crystal & space group & case & theory & remark & net spin moment of the cell [μB] & largest spin moment on one atom [μB] \\
\hline
ordered Cd$_{0.2}$Zn$_{0.8}$S & Cm & neutral H interstitial, 30 atoms per supercell & r2SCAN+rVV10 & - & 0.932 & 0.161 \\
MgZn2S2Se & P3m1 & Cl substituting for S (site 4 of 4), 1 in 16 & DFT-HSE06 & doubtful & 0.000 & 0.000 \\
Ba$_{2}$LuIrO$_{6}$ & Fm$\bar{3}$m & Pt-on-Ir substitution, 1 in every 4 substituted & DFT-HSE06 & - & 7 & 1.346 \\
Sc$_{11}$Ti$_{2}$Cu$_{13}$O$_{26}$ & P$\bar{1}$ & pair in the close arrangement & DFT-PBEsol & - & 2 & 0.609 \\